crystal	space group	case	method	remark	heat of formation [eV per atom]
PtHfO4	Cmmm	-	DFT-PBEsol	-	-2.08
LuCu7O12	Im-3	-	MACE-MPA-0 (machine-learned potential)	-	-0.99
ordered InAs0.875Sb0.125	P-4m2	-	GAM	-	-0.10
GeSc2S2Te2	Pmm2	-	PET-OMat-S (machine-learned potential)	-	-0.99
SnPt5P	P4/mmm	-	GAM	-	-0.50
Ni2TiZr2Si3	Cmc21	-	optPBE-vdW	doubtful: it includes the strain energy of another functional's geometry	-0.81
V3S2Te4	P3m1	spins ferromagnetic	DFT (LDA)	doubtful: it includes the strain energy of another functional's geometry	-0.48
Al2CoMn	P4/mmm	-	rVV10	-	-0.40
Cu2Y2Sr3O5Se2	I4/mmm	-	SevenNet-l3i5 (machine-learned potential)	-	-2.27
TiCaBaSe4	P21/m	-	DFT (LDA)	doubtful: it includes the strain energy of another functional's geometry	-1.60
Hg2Pd5Mg	I4/mmm	-	GAM	doubtful: it relaxed to a cell whose proportions differ from the given one's by over 8%	-0.27
In4NP2As	Pm	-	DFT (LDA)	doubtful: it includes the strain energy of another functional's geometry	-0.11
Ir2ZrSiGe	I4mm	-	DFT (LDA)	doubtful: it includes the strain energy of another functional's geometry	-0.75
La2CdZnAs2O2	P-4m2	-	MACE-MPA-0 (machine-learned potential)	-	-1.90
Ga2Ti5C3	R-3m	-	DFT-PBEsol	-	-0.87
InFe5	P-3m1	-	SCAN	-	0.03
TiMn2NiO6	R3	-	DFT-HSE06	-	-2.16
MoHfSr2O6	Fm-3m	-	DFT-PBEsol	-	-2.96
NbSn2S6	R-3	-	rVV10	-	-0.67
WCoCu	I4mm	-	PET-OMat-S (machine-learned potential)	-	0.23
Co2Pt3Mn	Pmm2	-	optB88-vdW	doubtful: it includes the strain energy of another functional's geometry	-0.03
Sn4CdSe5	I4/m	-	rMS-RPBEl	-	-0.34
Mg2La2Sb2P	I4/mmm	-	r2SCAN+D3(BJ)-ATM	-	-1.06
C20H12N4S4	C2/c	-	vdW-DF2	-	-0.06
Zr2N2Te	P-3m1	-	SCAN+rVV10	doubtful: it includes the strain energy of another functional's geometry	-1.70
Pt3RhLa2Ge4	P-4m2	-	BEEF-vdW	doubtful: it includes the strain energy of another functional's geometry	-0.90
Sn2Al2O7	C2/c	-	mBEEF	doubtful: it includes the strain energy of another functional's geometry	-2.41
PdPt3Hf4	Pm	-	SevenNet-0 (machine-learned potential)	-	-1.03
Zr4WN4	I4/m	-	DFT-PBEsol	-	-1.59
GaNa4Br5	C2/m	-	DFT-r2SCAN	-	-1.64
Nb2Sn3Te10	P-3m1	-	DFT (LDA)	doubtful: it includes the strain energy of another functional's geometry	-0.15
Sb2AsTe	R-3m	-	DFT-PBEsol	-	0.02